Calculated properties

With r2SCAN+rVV10 with HSE06 band edges, we obtain for MgSiAs2(101) (I-42d) on top of GaAs(110) (F-43m) a hole barrier from MgSiAs2 into GaAs of -0.0395 eV and an electron barrier from GaAs into MgSiAs2 of 0.411 eV.
Calculations on HfO2(010) (Pbca) on top of GaP(110) (F-43m) with r2SCAN+rVV10 with HSE06 band edges yield a hole barrier from HfO2 into GaP of -3.53 eV and an electron barrier from GaP into HfO2 of 0.263 eV.
With r2SCAN+rVV10 with HSE06 band edges, we obtain for Rb2TeCl6(111) (Fm-3m) on top of CdSe(10-10) (P6_3mc) a hole barrier from Rb2TeCl6 into CdSe of -1.38 eV and an electron barrier from CdSe into Rb2TeCl6 of 0.241 eV.
With r2SCAN+rVV10 with HSE06 band edges, we obtain for Ge2Sb2Te5(0001) (P-3m1) on top of SrS(100) (Fm-3m) a hole barrier from Ge2Sb2Te5 into SrS of 0.839 eV and an electron barrier from SrS into Ge2Sb2Te5 of -2.24 eV.
Calculations on SiC2N4(111) (Pn-3m) on top of BaMg2Bi2(0001) (P-3m1) with r2SCAN+rVV10 with HSE06 band edges yield a hole barrier from SiC2N4 into BaMg2Bi2 of -2.76 eV and an electron barrier from BaMg2Bi2 into SiC2N4 of 2.23 eV.
Calculations on F-43m BAs(111)B on R-3m RbTmO2(0001) with r2SCAN+rVV10 with HSE06 band edges (remark: 4f levels left out) yield a hole barrier from BAs into RbTmO2 of 0.977 eV and an electron barrier from RbTmO2 into BAs of -2.39 eV.
With r2SCAN+rVV10 with HSE06 band edges, we obtain for CaSe(100) (Fm-3m) on top of ZnFe2O4(100) (Fd-3m) a hole barrier from CaSe into ZnFe2O4 of 0.963 eV and an electron barrier from ZnFe2O4 into CaSe of 0.922 eV.
Calculations on Nb2Se9(001) (P-1) on top of K2PtS2(001) (Immm) with r2SCAN+rVV10 with HSE06 band edges yield a hole barrier from Nb2Se9 into K2PtS2 of 0.0298 eV and an electron barrier from K2PtS2 into Nb2Se9 of -0.887 eV.
Calculations on SrSe(100) (Fm-3m) on top of InPS4(100) (I-4) with r2SCAN+rVV10 with HSE06 band edges yield a hole barrier from SrSe into InPS4 of 2.19 eV and an electron barrier from InPS4 into SrSe of 1.66 eV.
With r2SCAN+rVV10 with HSE06 band edges, we obtain for CdF2(110) (Fm-3m) on top of CuGaS2(101) (I-42d), fit 2 a hole barrier from CdF2 into CuGaS2 of -3.98 eV and an electron barrier from CuGaS2 into CdF2 of -0.938 eV.
Calculations on R-3 ZnTiO3(0001) on P63/mmc BN(0001) with r2SCAN+rVV10 with HSE06 band edges yield a hole barrier from ZnTiO3 into BN of 0.507 eV and an electron barrier from BN into ZnTiO3 of -0.249 eV.
With r2SCAN+rVV10 with HSE06 band edges, we obtain for KCl(100) (Fm-3m) on top of SrMg2N2(0001) (P-3m1) a hole barrier from KCl into SrMg2N2 of -4.37 eV and an electron barrier from SrMg2N2 into KCl of -0.720 eV.
With r2SCAN+rVV10 with HSE06 band edges, we obtain for CaMg2As2(0001) (P-3m1) on top of WSe2(0001) (P6_3/mmc) a hole barrier from CaMg2As2 into WSe2 of 0.991 eV and an electron barrier from WSe2 into CaMg2As2 of 1.42 eV.
Calculations on NiO(100) (Fm-3m) on top of LiC(112) (Immm) with r2SCAN+rVV10 with HSE06 band edges yield a hole barrier from NiO into LiC of 0.938 eV and an electron barrier from LiC into NiO of 0.923 eV.
With r2SCAN+rVV10 with HSE06 band edges, we obtain for GeSe(100) (Pnma) on top of BP(100) (F-43m), fit 2 a hole barrier from GeSe into BP of 0.411 eV and an electron barrier from BP into GeSe of -0.207 eV.
With r2SCAN+rVV10 with HSE06 band edges, we obtain for Sr2Nb2O7(010) (Cmc2_1) on top of Si3N4(10-10) (P6_3/m) a hole barrier from Sr2Nb2O7 into Si3N4 of -3.00 eV and an electron barrier from Si3N4 into Sr2Nb2O7 of -4.74 eV.